DFT results

- TiV<sub>13</sub>Co<sub>2</sub> (Cm), two solute atoms near each other: r2SCAN shortest distance between the two Ti atoms 2.685 Å